Formula  Symmetry  Case  Method  Remark  Result  lab value
orthorhombic MoMnO3F2  No. 63  -  DFT-r2SCAN  -  maximum site-projected spin moment 4.580 Bohr magnetons  -
cubic iron(III) fluoride  No. 221  (001) in-plane biaxial strain of +1.6%  HSEsol  -  maximum site-projected spin moment 4.424 Bohr magnetons  unstrained FeF3 (pyrochlore, Fd-3m): ordered moment = 3.32 μB (for Fe, neutron diffraction)
Sr2MgReO6  Fm-3m  at 10 GPa  DFT-PBE  doubtful  maximum site-projected spin moment 0.660 Bohr magnetons  -
NiSO4  Cmcm  -  DFT-r2SCAN  -  maximum site-projected spin moment 1.730 Bohr magnetons  ordered moment = 2.1 μB (orthorhombic, for Ni, 4.2 K)
manganochromite (manganese chromite)  -  at the lattice parameters of CuCr2O4  HSEsol  -  maximum site-projected spin moment 3.897 Bohr magnetons  -
trigonal Cr5Li4O12  No. 147  -  PBE+U  -  maximum site-projected spin moment 2.480 Bohr magnetons  -
KCoInF6  Imma  -  PBE+U  -  maximum site-projected spin moment 2.800 Bohr magnetons  -
TiCu3O4  P2/m  -  LAK  -  maximum site-projected spin moment 0.652 Bohr magnetons  -
HgNiCl4  -  sheet  DFT-PBE  -  maximum site-projected spin moment 1.468 Bohr magnetons  -
rhombohedral MnMgO2  No. 166  -  LDA+U  not the ground state  maximum site-projected spin moment 4.466 Bohr magnetons  -
tetragonal CoFe4B2P  No. 140  -  DFT-PBE  -  maximum site-projected spin moment 1.570 Bohr magnetons  -
Zr2VWSe8  -  sheet  DFT-PBE  not the ground state; doubtful  maximum site-projected spin moment 1.539 Bohr magnetons  -
LiCrMn3O8  P-1  -  DFT-PBE  -  maximum site-projected spin moment 2.900 Bohr magnetons  -
TiVO3  R-3  +1% biaxial strain in the (11-20) plane  DFT-PBE  -  maximum site-projected spin moment 1.579 Bohr magnetons; energy difference ΔE with respect to the unstrained lattice 1.766 meV atom⁻¹; average in-plane stress (tensile positive) 2.821 GPa  -
rhombohedral MnLiF3  No. 148  -1.5% (11-20) biaxial strain, out-of-plane dimension fixed  DFT-r2SCAN  -  maximum site-projected spin moment 4.590 Bohr magnetons; energy difference ΔE with respect to the unstrained lattice 3.243 meV atom⁻¹; average in-plane stress (tensile positive) -2.541 GPa  -
monoclinic PbCrP  No. 14  -  DFT-PBE  -  maximum site-projected spin moment 2.210 Bohr magnetons  -
monoclinic V3NbO8  No. 8  alternating spin-up and spin-down (010) planes  DFT-HSE06  -  maximum site-projected spin moment 1.362 Bohr magnetons  -
cubic Mn4Co3HgO12  No. 204  -  PBE+U  -  maximum site-projected spin moment 3.770 Bohr magnetons  -
trigonal CrAgCs2Cl6  No. 164  +2% uniaxial deformation along [11-20], cell otherwise fixed  DFT-HSE06  -  maximum site-projected spin moment 3.015 Bohr magnetons  -
tetragonal manganese selenide  No. 119  -  DFT (LDA)  -  maximum site-projected spin moment 3.718 Bohr magnetons  -
trigonal Zn6Pt15Mn7  No. 164  -  DFT-PBE  -  maximum site-projected spin moment 3.830 Bohr magnetons  -
rhombohedral TiFe2PbO6  No. 146  (0001) in-plane biaxial strain of +0.5%  DFT-PBEsol  -  maximum site-projected spin moment 3.640 Bohr magnetons; energy difference ΔE with respect to the unstrained lattice 0.370 meV atom⁻¹; average in-plane stress (tensile positive) 1.436 GPa  -
Ho2O2Se  P-3m1  -  DFT-PBE  -  maximum site-projected spin moment 3.813 Bohr magnetons  ordered moment = 9.3 μB (for Ho, 1.5 K)
CdMn3Te4  P-3m1  at 1.5 GPa  MS2  -  maximum site-projected spin moment 4.214 Bohr magnetons  -